Simulation summary

* YMn2GeSi in I4mm, (100) face, 5.8 Å film: r²SCAN (remark: doubtful) workfunction 4.0 eV
* WMo2C3 in P-62m, neutral Mo-on-W antisite, 36-atom cell: HSE density of electronic states g(E) within roughly 0.4 eV on either side of the Fermi level 0.154 states/eV per atom
* PbSnS2 in P3m1: rVV10 density of electronic states g(E) within roughly 0.4 eV on either side of the Fermi level 0.046 states/eV per atom
* YMg7C8N16 in P2/m, far pair: r²SCAN (remark: doubtful: the cell's symmetry or starting geometry may have kept it from a lower structure) pair binding energy (negative = bound) -0.059 eV
* HfAl3 in Fmmm: r²SCAN density of electronic states g(E) within roughly 0.4 eV on either side of the Fermi level 0.323 states/eV per atom
* ZrIrSi, (100) film, about 13 Å thick, with Pb for the outermost Si: MS-B86bl workfunction 4.1 eV
* La3BiSe2 in P-3m1: r²SCAN calculated band-gap energy 0.0 eV
* ZrAgAl in Cmcm, (110) face, 9.1 Å film: rev-vdW-DF2 workfunction 3.6 eV
* PtCu3 in Pm-3m, neutral oxygen at an interstitial site (O_i), 32-atom cell, Cu-rich: GGA-PBEsol formation energy 0.3 eV
* epsilon-Ti2N in P42/mnm, substitutional hafnium on the titanium site (Hf_Ti), 12.5% Hf: TM density of electronic states g(E) within roughly 0.4 eV on either side of the Fermi level 0.489 states/eV per atom
* HfSnS3Se in Imm2, (110) face, 15.6 Å film: HSE12s calculated minimum direct energy gap 1.445 eV
* W3MoS2Se4Te2 in P3m1, As substituting for Se (site 3 of 4), 1 in 12: DFT-LDA (remark: doubtful: it includes the strain energy of another functional's geometry) substitution energy E_sub 1.4 eV
* Na2SnBr4 in Cmmm, neutral bromine vacancy (V_Br) (4-fold site), 28-atom cell: r²SCAN total magnetization of the cell 1 μB, max. atomic spin moment m_s 0.188 μB
* TaP in I41md, neutral nitrogen at an interstitial site (N_i), 36-atom cell: r²SCAN calculated E_LUMO − E_HOMO 0.000 eV
* RbZn2BO3Br2 in R32, substitutional selenium on the bromine site (Se_Br), 1 in 8: r²SCAN lattice parameter along the a axis 4.980 Å, lattice constant c 29.64 Å, average distance from the dopant atom to the nearest neighboring atom 2.360 Å, lattice volume change on a per-atom basis 0.372 %
* Sc3Pd2 in P4/mbm, (100) face, 3.6 Å film: GGA-PBEsol workfunction 3.6 eV